Calculated properties

Task: estimate the DFT-HSE06 result for W on Cd's site in zinc-blende CdTe in F-43m.
Answer: minimum W–Te interatomic distance in charge state +2 2.63 angstrom, Δr(W) from the lattice site, q = +2 0.05 angstrom, minimum W–Te interatomic distance in charge state +1 2.69 angstrom and Δr(W) from the lattice site, q = +1 0.09 angstrom